First-principles data

Formula & Case & Theory & Remark & C_Q(¹¹⁵In) [MHz] & Quadrupolar asymmetry \\
\hline
amorphous InGaZnO4 of low density (5.53 g/cm³) & In atom (with a share of the trapped electrons; neighbours O at 2.11, 2.13 and 2.41 Å; nearest metal Zn at 2.61 Å; 4.38 Å from the defect) at interstitial H (charge -1; as a hydroxyl; nearest metals Zn at 2.5 Å, Zn at 2.5 Å, Zn at 2.7 Å, Zn at 3.2 Å and Zn at 3.6 Å) & HSE06 on r²SCAN geometries & such values missed their lab check, which had only other elements; a learned potential made the glass; it may ionize in a larger cell; metals trap two of the electrons, and in HSE06 such forms are almost never as stable as charge +1; includes a lasting rearrangement of the glass; the sign means little, as η is near 1 & -435 & 0.98 \\